Calculated properties

| compound | case | functional | remark | adsorption energy difference from the bare surface (positive if weaker) [eV] |
|---|---|---|---|---|
| NH$_3$/Ir(111) with 1.2 EtCp nm⁻² preadsorbed | supercell area of 1.61 nm² | optB88-vdW//rev-vdW-DF2 | the same calculation in rev-vdW-DF2 missed its lab check on clean surfaces; the clean surface's cell may differ in width | 0.26 |
| NH$_3$ on Rh(111) in the presence of preadsorbed acac (1.9 ligands/nm²) | 1.57 nm² cell, acac: acetylacetonate | r2SCAN+rVV10//rev-vdW-DF2 | the same calculation in rev-vdW-DF2 missed its lab check on clean surfaces; the slab's lower magnetic state isn't used; the clean surface's cell may differ in width | -0.14 |
| OH/Mo(110) with 1.7 preadsorbed C6H5C2H5 per nm² | 1.75 nm² cell, PhEt: ethylbenzene | rev-vdW-DF2 | this method missed its lab check on clean surfaces; the search may have missed a lower arrangement of the layer; the clean surface's cell may differ in width | 0.18 |
| CH2 adsorbed on Ru(0001) precovered with 1.9 (EtCp) per nm² | 1.59 nm² cell | r2SCAN+rVV10//rev-vdW-DF2 | the same calculation in rev-vdW-DF2 missed its lab check on clean surfaces; the clean surface's cell may differ in width | 0.13 |